Simulation summary

NdBO3 [Pnma], (010) surface, against: SiC by r²SCAN (remark: about 1.6 eV less on a face of like energy; 4f levels left out) → ionisation energy I at the semilocal level 7.30 eV, semi-local DFT electron affinity (EA) 2.05 eV, valence-band offset ΔE_v seen by holes from cubic SiC (semilocal DFT) 1.11 eV, minimum barrier height (electron or hole) from cubic SiC in semilocal DFT 1.11 eV